Simulation summary

PBEsol run on monoclinic Li2ZrO3 (space group C2/c), Pb substituting for Li (site 2 of 2), 1 in 12 (remark: doubtful: it includes the strain energy of another functional's geometry) finished: substitutional energy = 6.25 eV
PBE run on AlGa2As3 (aluminum gallium arsenide) (space group No. 44), Zn replacing Ga (Zn_Ga), 1-in-10 replacement (remark: doubtful) finished: substitutional energy = 0.76 eV
PBEsol run on Cd2ZnHgSSe3 (space group Pm), Sb substituting for Se (next to 1 Cd, 2 Hg and 1 Zn), 1 in 12 finished: substitutional energy = 1.73 eV
PBEsol run on C2HfSi (space group No. 36), Sb replacing Si (Sb_Si), +1.5% biaxial strain in the (10-10) plane (indexed on the ordered cell), 1 in 8 finished: substitutional energy = 2.29 eV
PET-OMAD-S (machine-learned potential) run on rocksalt NSc (space group No. 225), Al replacing Sc (Al_Sc), 1-in-16 replacement finished: substitutional energy = 2.27 eV
SevenNet-0 (machine-learned potential) run on C3GeSi4 (space group No. 215), P replacing Ge (P_Ge), 1-in-4 replacement finished: substitutional energy = -1.69 eV
PBEsol run on Zn-Al compound ZnAl2 (space group No. 164), In replacing Al (In_Al) (next to 12 Al), 1-in-16 replacement finished: substitutional energy = 0.73 eV
MACE-MPA-0 (machine-learned potential) run on Mg5Zn3O8 (magnesium zinc oxide) (space group No. 2), Al replacing Zn (Al_Zn) (site 2 of 2), 1-in-6 replacement finished: substitutional energy = -1.77 eV
MACE-MPA-0+D3(BJ) (machine-learned potential) run on GeMgP2 (space group No. 33), Al replacing Ge (Al_Ge), 1-in-8 replacement finished: substitutional energy = -0.78 eV
WC run on Cd3Hg3Se2Te4 (space group No. 1), Al replacing Hg (Al_Hg) (site 1 of 3), 1-in-6 replacement (remark: doubtful: it includes the strain energy of another functional's geometry) finished: substitutional energy = -0.04 eV
PBE run on BHfNTi (space group No. 160), Na replacing Hf (Na_Hf), 1-in-7 replacement finished: substitutional energy = 5.09 eV
r2SCAN run on Mg2CdZnO4 (space group P4/mmm), N substituting for O (next to 2 Cd and 4 Mg), 1 in 16 finished: substitutional energy = 4.80 eV
PBEsol run on MnB2 (manganese boride) (space group No. 191), Zr replacing Mn (Zr_Mn), 1-in-8 replacement (remark: doubtful) finished: substitutional energy = -0.83 eV
PBE+D3(BJ) run on TaWSe4 (tantalum tungsten selenide) (space group No. 187), Sb replacing Se (Sb_Se) (next to 3 W), 1-in-16 replacement finished: substitutional energy = 1.97 eV
MACE-MPA-0 (machine-learned potential) run on Y2ScInN4 (yttrium scandium indium nitride) (space group No. 166), Ca replacing Sc (Ca_Sc), 1-in-4 replacement finished: substitutional energy = 2.11 eV
PBEsol run on LuNi2B2C (space group I4/mmm), S substituting for B, 1 in 10 finished: substitutional energy = 1.08 eV